According to DFT (r2SCAN), the Sc-Hg-Tl compound Sc₂HgTl [Fm3̄m] has a cell volume per atom of 22.2 Å3/atom.
At the r2SCAN+rVV10 level, Sb₃NS₃ [P6₃/m] shows a mean Bader effective charge QB of Sb of 1.43 e, a mean Bader effective charge QB of N of -1.54 e and a mean Bader effective charge QB of S of -0.91 e.
At the r2SCAN shifted to the HSE06 gap level, titania(B) [C2/m] shows a n(589 nm) at 11° from the a axis of 2.27, a refractive index along the b axis at 589 nm of 2.29 and a n at 589 nm along the indicatrix axis 28° from the crystallographic c axis of 2.35. When TiO2 (rutile, P42/mnm) is measured, the refractive index is 2.62 (at 580 nm, in the basal plane).
At the DFT (r2SCAN) level, HfRhP [Pnma] shows a (ρλ)_max (worst transport axis) of 201 ×10⁻¹⁶ Ω m².